DFT results

At the r²SCAN level, a (110)-oriented tetragonal PdMoV<sub>2</sub> surface in P4/mmm (4.3 Å thick film) shows a surface formation energy of 2.2 J/m².
At the HSE level, the (010) surface of In4GaAsSb4 in Imm2 (9.0 Å film) (remark: doubtful: it includes the strain energy of another functional's geometry) shows a surface formation energy of 0.4 J/m².
At the MEAM (force field) level, a (100)-oriented monoclinic Pd<sub>2</sub>Co surface in C2/m (14.5 Å thick film) shows a surface formation energy of 1.9 J/m².
According to HISS+SOC, a (100)-oriented tetragonal Ir<sub>2</sub>LaGeP surface in P4/nmm (8.3 Å thick film) (remark: doubtful: it includes the strain energy of another functional's geometry) has a surface formation energy of 1.3 J/m².
According to r²SCAN, a (100)-oriented tetragonal Cu<sub>2</sub>V surface in I4/mmm (8.8 Å thick film) has a surface formation energy of 2.1 J/m².
At the r2SCAN+SOC level, a (100)-oriented tetragonal CuBaSeF surface in P4/nmm (8.3 Å thick film) (remark: doubtful: it includes the strain energy of another functional's geometry) shows a surface formation energy of 0.5 J/m².
At the r²SCAN level, the (001) surface of Y2FeC2 in C2/m (11.3 Å film) shows a surface formation energy of 1.9 J/m².
According to GGA-PBEsol, a (101)-oriented tetragonal Al<sub>4</sub>Zn<sub>4</sub>Mg<sub>5</sub> surface in I4/m (3.8 Å thick film) has a surface formation energy of 1.0 J/m².
At the GGA-PBEsol level, a (101)-oriented tetragonal RaFAt surface in P4/nmm (8.3 Å thick film) shows a surface formation energy of 0.3 J/m².
According to MACE-MPA-0 (machine-learned potential), a (110)-oriented orthorhombic PdY<sub>2</sub>Ge surface in Amm2 (11.5 Å thick film) has a surface formation energy of 0.9 J/m².
According to MACE-MPA-0 (machine-learned potential), a (010)-oriented orthorhombic Co<sub>2</sub>FeB surface in Pnma (16.3 Å thick film) has a surface formation energy of 2.9 J/m².
According to PET-OMAD-S (machine-learned potential), a (110)-oriented cubic AuMoTi<sub>2</sub> surface in Fm-3m (6.7 Å thick film) has a surface formation energy of 2.1 J/m².
At the GGA-PBEsol level, the (10-10) surface of RhNi2Te6 in P-31m (17.5 Å film) shows a surface formation energy of 0.8 J/m².
At the GGA-PBEsol level, a (101)-oriented tetragonal AlZn<sub>4</sub>La<sub>5</sub> surface in P4/mmm (10.9 Å thick film) shows a surface formation energy of 1.1 J/m².
According to BLYP, a (110)-oriented tetragonal Zn<sub>3</sub>Ca<sub>2</sub>Sr surface in P4/mmm (10.4 Å thick film) has a surface formation energy of 0.7 J/m².
According to HSE, the (100) surface of CaPt2AlSi in P4/nmm (8.3 Å film) (remark: doubtful: it includes the strain energy of another functional's geometry) has a surface formation energy of 1.1 J/m².
According to GGA-PBEsol, a (110)-oriented orthorhombic ZnSc<sub>2</sub>N surface in Cmcm (9.3 Å thick film) has a surface formation energy of 1.8 J/m².
According to PET-OMAD-S (machine-learned potential), the (001) surface of La2Pd2Au3 in C2/m (13.4 Å film) has a surface formation energy of 1.1 J/m².
According to BEEF-vdW, a (110)-oriented tetragonal AlZn<sub>2</sub>La<sub>3</sub> surface in P4/mmm (5.2 Å thick film) (remark: doubtful: it includes the strain energy of another functional's geometry) has a surface formation energy of 0.9 J/m².
At the GGA-PBEsol level, a (11-20)-oriented trigonal Nb<sub>2</sub>Ta<sub>2</sub>CN surface in P3m1 (6.2 Å thick film) shows a surface formation energy of 3.3 J/m².
According to r²SCAN, a (11-20)-oriented rhombohedral PdIr<sub>2</sub>Fe surface in R3m (5.4 Å thick film) has a surface formation energy of 2.4 J/m².
At the vdW-DF3-opt2 level, a (010)-oriented orthorhombic Na<sub>2</sub>KP surface in Pmmn (16.0 Å thick film) (remark: doubtful: it includes the strain energy of another functional's geometry) shows a surface formation energy of 0.4 J/m².
At the N12 level, a (110)-oriented tetragonal ZnAg<sub>2</sub>Sc surface in P4mm (9.4 Å thick film) (remark: doubtful: it includes the strain energy of another functional's geometry) shows a surface formation energy of 1.1 J/m².
At the r²SCAN level, a (110)-oriented L21 SnPd<sub>2</sub>Y surface (7.1 Å thick film) shows a surface formation energy of 1.1 J/m².